DFT results

surface reaction MoOCl3(ads) + Si(CH3)3(ads) → MoOCl2(ads) + SiCl(CH3)3(ads) on Mo(110) / r²SCAN+rVV10//rev-vdW-DF2 (remark: the same calculation in rev-vdW-DF2 missed its lab check; only an estimate, as no saddle converged) / reaction barrier referenced to the separately adsorbed reactants 1.98 eV
the reaction Ru(cymene)(chd)* + O* → Ru(cymene)* + cyclo[CH(O)CH2CH2CHCHCH]* on Ru(10-15), chd: 1,3-cyclohexadiene, cymene: p-cymene / rev-vdW-DF2 (remark: this method missed its lab check; the barrier may be far too high, as the path may not begin at the reactant's lowest pose) / reaction barrier referenced to the separately adsorbed reactants 2.91 eV